Calculated properties

Formula; Space group; Theory; Result
C15H16O4S; P-1; r2SCAN+rVV10; "elastic constant (C11) 21.2 GPa; elastic constant (C12) 8.3 GPa; elastic constant (C13) 8.6 GPa; elastic constant (C22) 21.4 GPa; elastic constant (C23) 9.2 GPa; elastic constant (C33) 16.7 GPa"
CuAg2Ga8; Immm; DFT-r2SCAN; "elastic constant (C11) 96.1 GPa; elastic constant (C12) 48.1 GPa; elastic constant (C13) 57.0 GPa; elastic constant (C22) 80.3 GPa; elastic constant (C23) 56.5 GPa; elastic constant (C33) 106 GPa"
Cu4 Ga2 Mg1 Sc1; P4/mmm, No. 123; DFT-r2SCAN; "elastic constant (C11) 187 GPa; elastic constant (C12) 46.6 GPa; elastic constant (C13) 98.0 GPa; elastic constant (C33) 137 GPa; elastic constant (C44) 60.4 GPa; elastic constant (C66) 18.0 GPa"
Cu1 Ga1 Se1 Te1; Cc, No. 9; r2SCAN+rVV10; "elastic constant (C44) 41.2 GPa; elastic constant (C55) 41.4 GPa; elastic constant (C66) 19.2 GPa; elastic constant (C15) -0.5 GPa; elastic constant (C25) 0.7 GPa; elastic constant (C35) -0.4 GPa"